Simulation summary

According to r²SCAN+rVV10 with independent particles and G0W0's gap, at 1064 nm, NbTeI (R3m, no. 160) has a birefringence Δn at 1064 nm for a photon energy below the direct gap of 1.146 and an index of refraction at λ = 1064 nm (if hν is below the direct bandgap) of 4.06. At the r²SCAN with independent particles and G0W0's gap, at 1064 nm level, SrGaSnH (P3m1, no. 156) shows a birefringence Δn at 1064 nm for a photon energy below the direct gap of 0.884 and an index of refraction at λ = 1064 nm (if hν is below the direct bandgap) of 3.86. At the r²SCAN+rVV10 with independent particles and G0W0's gap, at 1064 nm level, Rb2NaGaSb2 (Ibam, no. 72) shows a birefringence Δn at 1064 nm for a photon energy below the direct gap of 0.252 and an index of refraction at λ = 1064 nm (if hν is below the direct bandgap) of 2.83. At the r²SCAN+rVV10 with independent particles and G0W0's gap, at 1064 nm level, KReP2 (P6_3/mmc, no. 194) shows a birefringence Δn at 1064 nm for a photon energy below the direct gap of 1.240 and an index of refraction at λ = 1064 nm (if hν is below the direct bandgap) of 3.83. At the r²SCAN+rVV10 with independent particles and G0W0's gap, at 1064 nm level, SnSi (F-43m) shows a birefringence Δn at 1064 nm for a photon energy below the direct gap of 0.000 and an index of refraction at λ = 1064 nm (if hν is below the direct bandgap) of 3.93.